With r²SCAN, we obtain for wurtzite AlN with P on 8.33% of the anion sites (stress-free, Al48P4N44 cell) (remark: the same calculation in r2SCAN+rVV10 missed its lab check) an electronic dielectric constant in the basal plane of 4.58 and a high-frequency relative permittivity ε∞ along c of 4.88. Calculations on wurtzite AlN with Sc on 25% of the cation sites ((0001) film at -1% biaxial strain, one quasi-random Al36Sc12N48 cell) with GGA-PBEsol (remark: the same calculation in r2SCAN+rVV10 missed its lab check) yield an electronic dielectric constant in the basal plane of 5.18 and a high-frequency relative permittivity ε∞ along c of 5.45. Calculations on wurtzite-type GaN with scandium substituted on 20.8% of the cation sites (fully relaxed, single Ga38Sc10N48 SQS) with r²SCAN (remark: the same calculation in r2SCAN+rVV10 missed its lab check) yield an electronic dielectric constant in the basal plane of 5.62 and a high-frequency relative permittivity ε∞ along c of 5.76. With GGA-PBEsol, we obtain for wurtzite GaN with Sc on 25% of the cation sites ((0001) film at +3% biaxial strain, one quasi-random Ga36Sc12N48 cell) (remark: the same calculation in r2SCAN+rVV10 missed its lab check) an electronic dielectric constant in the basal plane of 6.37 and a high-frequency relative permittivity ε∞ along c of 6.52. With DFT-LDA, we obtain for calcium- and hafnium-codoped wurtzite GaN, with 16.7% and 16.7% of cation sites occupied, respectively (fully relaxed, single Ga32Ca8Hf8N48 SQS) (remark: the same calculation in r2SCAN+rVV10 missed its lab check) an electronic dielectric constant in the basal plane of 6.24 and a high-frequency relative permittivity ε∞ along c of 6.38. With HSE, we obtain for calcium- and hafnium-codoped wurtzite Al0.67Sc0.33N, with 2.08% and 2.08% of cation sites occupied, respectively (fully relaxed, single Al30Sc16HfCaN48 SQS) (remark: the same calculation in r2SCAN+rVV10 missed its lab check) an electronic dielectric constant in the basal plane of 4.80 and a high-frequency relative permittivity ε∞ along c of 5.03. Calculations on wurtzite-type AlN with lutetium substituted on 50% of the cation sites (fully relaxed, single Al24Lu24N48 SQS) with r²SCAN+rVV10 (remark: this method missed its lab check) yield an electronic dielectric constant in the basal plane of 5.31 and a high-frequency relative permittivity ε∞ along c of 5.57. With r²SCAN, we obtain for wurtzite-type GaN with gadolinium substituted on 16.7% of the cation sites ((0001) epitaxial film, +3% biaxial strain, alloy modeled by one Ga40Gd8N48 SQS) (remark: the same calculation in r2SCAN+rVV10 missed its lab check) an electronic dielectric constant in the basal plane of 6.10 and a high-frequency relative permittivity ε∞ along c of 6.04. With DFT-LDA, we obtain for wurtzite AlN with Zn on 16.7% of the cation sites and Si on 16.7% of the cation sites ((0001) film at +1% biaxial strain, one quasi-random Al32Zn8Si8N48 cell) (remark: the same calculation in r2SCAN+rVV10 missed its lab check) an electronic dielectric constant in the basal plane of 4.79 and a high-frequency relative permittivity ε∞ along c of 4.97. With r²SCAN, we obtain for strontium- and zirconium-codoped wurtzite AlN, with 12.5% and 12.5% of cation sites occupied, respectively (fully relaxed, single Al36Sr6Zr6N48 SQS) (remark: the same calculation in r2SCAN+rVV10 missed its lab check) an electronic dielectric constant in the basal plane of 5.03 and a high-frequency relative permittivity ε∞ along c of 5.17. With DFT-LDA, we obtain for wurtzite GaN with Nd on 4.17% of the cation sites (stress-free, one quasi-random Ga46Nd2N48 cell) (remark: the same calculation in r2SCAN+rVV10 missed its lab check) an electronic dielectric constant in the basal plane of 5.88 and a high-frequency relative permittivity ε∞ along c of 6.02. With r²SCAN+rVV10, we obtain for calcium- and germanium-codoped wurtzite AlN, with 12.5% and 12.5% of cation sites occupied, respectively (fully relaxed, single Al36Ca6Ge6N48 SQS) (remark: this method missed its lab check) an electronic dielectric constant in the basal plane of 4.58 and a high-frequency relative permittivity ε∞ along c of 4.71. With HSE, we obtain for beryllium- and hafnium-codoped wurtzite AlN, with 4.17% and 4.17% of cation sites occupied, respectively (fully relaxed, single Al44Be2Hf2N48 SQS) (remark: the same calculation in r2SCAN+rVV10 missed its lab check) an electronic dielectric constant in the basal plane of 4.26 and a high-frequency relative permittivity ε∞ along c of 4.46. With DFT-LDA, we obtain for wurtzite-type GaN with yttrium substituted on 25% of the cation sites (fully relaxed, single Ga36Y12N48 SQS) (remark: the same calculation in r2SCAN+rVV10 missed its lab check) an electronic dielectric constant in the basal plane of 6.31 and a high-frequency relative permittivity ε∞ along c of 6.37. With DFT-LDA, we obtain for wurtzite-type AlN with yttrium on 25% of the cation sites, filling adjoining basal planes sequentially (Al36Y12N48 supercell, zero stress) (remark: the same calculation in r2SCAN+rVV10 missed its lab check; the cell is held, and may deform if free) an electronic dielectric constant in the basal plane of 5.93 and a high-frequency relative permittivity ε∞ along c of 5.40. With DFT-LDA, we obtain for wurtzite-type GaN with scandium substituted on 33.3% of the cation sites ((0001) epitaxial film, -1% biaxial strain, alloy modeled by one Ga32Sc16N48 SQS) (remark: the same calculation in r2SCAN+rVV10 missed its lab check) an electronic dielectric constant in the basal plane of 6.12 and a high-frequency relative permittivity ε∞ along c of 6.33.